First-principles data

At the r2SCAN ΔSCF on r2SCAN+rVV10 geometries level, an S atom (bonded to H and C, and to 2 Ru of the surface) of intact adsorbed PhSH on adsorbate-free Ru(0001) (at a coverage of 0.99/nm²) (remark: its lab check passed, but had no case like this; at best metastable, as a reacted form is lower) shows a S 2p3/2 binding energy (referenced to the Fermi level, calibrated to one measured line) of 164.17 eV.

According to r2SCAN ΔSCF on r2SCAN+rVV10 geometries, an S atom (bonded to 2 O, and to O of the surface) of intact adsorbed SO2 on (2×2) phase of fcc-site O on Ir(111) at 1/4 ML coverage (at a coverage of 0.98/nm²) (remark: a bond of the surface opens) has a S 2p3/2 binding energy (referenced to the Fermi level, calibrated to one measured line) of 165.61 eV.